rhombohedral ScLuLa2O6(11-20) surface (R3) / r2SCAN / specific surface energy 1.1 J/m2